DFT results

When the (110) surface of Mg2PdAu8 [C2/m] (11.6 Å film) is calculated with DFT (PBEsol), the E_vac − E_F is 4.5 eV.
When Pd6Ge2As(10-10) [P-62m] (11.9 Å film) is calculated with r2SCAN+rVV10, the E_vac − E_F is 4.8 eV.
We ran r2SCAN+SOC on the (110) surface of MgPdAuZn [F-43m] (6.6 Å film) and found that its E_vac − E_F is 4.4 eV.
We ran hybrid DFT (HSE06) on SnAu2Ba2As(11-20) [P-6m2] (4.6 Å film) and found that its E_vac − E_F is 3.5 eV.
We ran r2SCAN+SOC on InPtSr(10-10) [P-62m] (6.6 Å film) and found that its E_vac − E_F is 2.6 eV.
When Nb2HfSi2(100) [P4/mbm] (10.2 Å film) is calculated with DFT (r2SCAN), the E_vac − E_F is 4.1 eV.
When the (001) surface of Sc2CuS [Cmcm] (11.2 Å film) is calculated with DFT (r2SCAN), the E_vac − E_F is 3.3 eV.
When the (10-10) surface of BaCu2Si [P63/mmc] (10.7 Å film) is calculated with hybrid DFT (HSE06), the E_vac − E_F is 2.7 eV.
We ran HISS on Cu4Ti3Si2(10-10) [P-62m] (10.5 Å film) and found that its E_vac − E_F is 3.6 eV.
We ran DFT (PBEsol) on Al4V5(110) [I4/mmm] (12.2 Å film) and found that its E_vac − E_F is 4.7 eV.
We ran r2SCAN+SOC on the (110) surface of PtPdCu2 [Fm-3m] (8.4 Å film) and found that its E_vac − E_F is 5.2 eV.
We ran HSE12s on TaCs2Br6(110) [Fm-3m] (15.1 Å film) and found that its E_vac − E_F is 3.9 eV.